According to r2SCAN, a hydrogen interstitial (H_i) in SrB6O10 (P21) has a binding energy of one added H atom of -3.33 eV, a volume that one added H atom takes up of 6.3 Å³ and a change of the cell's net moment with one H atom added of 1 μB.
According to r2SCAN, a hydrogen interstitial (H_i) in W2B3 (Cmcm) has a binding energy of one added H atom of -1.84 eV, a volume that one added H atom takes up of 3.2 Å³ and a change of the cell's net moment with one H atom added of 0.00 μB.
At the r2SCAN level, a hydrogen interstitial (H_i) in La4Ti26N39 (P1) shows a binding energy of one added H atom of 0.86 eV, a volume that one added H atom takes up of -0.2 Å³ and a change of the cell's net moment with one H atom added of 1 μB.
According to r2SCAN, a hydrogen interstitial (H_i) in Dy6Ni16Al7 (Fm-3m) (remark: 4f moments left out) has a binding energy of one added H atom of 1.26 eV, a volume that one added H atom takes up of -3.6 Å³ and a change of the cell's net moment with one H atom added of -0.70 μB.